{"formula": "LiCuZr4Sb6", "sg": "I-42m", "xc": "PET-OMAD-S (machine-learned potential)", "formation energy [eV/atom]": -0.6}
{"formula": "ordered NiGe₀.₅Si₀.₅", "sg": "P2₁", "xc": "r2SCAN+rVV10", "remark": "doubtful: it includes the strain energy of another functional's geometry", "formation energy [eV/atom]": -0.2}
{"formula": "TlGa₃Ge₄Te₄", "sg": "Cm", "xc": "revPBE+D3(BJ)", "remark": "doubtful: it includes the strain energy of another functional's geometry", "formation energy [eV/atom]": -0.1}
{"formula": "TiMo₃N₂", "sg": "Imm2", "xc": "MACE-MPA-0 (machine-learned potential)", "formation energy [eV/atom]": -0.6}
{"formula": "scandium aluminate", "sg": "R3c", "xc": "DFT-PBE", "formation energy [eV/atom]": -3.2}
{"formula": "In₄Te₂SeS", "sg": "Cm", "case": "two-dimensional structure, 1 ML", "xc": "PBEsol+D3", "remark": "doubtful: it includes the strain energy of another functional's geometry", "formation energy [eV/atom]": -0.3}
{"formula": "zinc-blende Sn₀.₅Ge₀.₅", "xc": "DFT-PBE", "formation energy [eV/atom]": 0.0}
{"formula": "AgP₂BiSe₆", "sg": "P2₁", "xc": "DFT-PBEsol", "remark": "doubtful: it includes the strain energy of another functional's geometry", "formation energy [eV/atom]": -0.1}
{"formula": "K5NaMnCl8", "sg": "Immm", "xc": "PET-OMat-S (machine-learned potential)", "formation energy [eV/atom]": -1.9}
{"formula": "SnZnSe₂", "sg": "R3m", "xc": "DFT (LDA)", "formation energy [eV/atom]": -0.4}
{"formula": "FeB-type titanium monosilicide", "xc": "DFT-PBEsol", "remark": "doubtful: it includes the strain energy of another functional's geometry", "formation energy [eV/atom]": -0.8, "experiment": "formation enthalpy -39.2 kcal/mol, or -0.85 eV/atom (orthorhombic)"}
{"formula": "RuIr₂NiAl₄", "sg": "R3̄m", "xc": "PET-OMat-S (machine-learned potential)", "formation energy [eV/atom]": -0.8}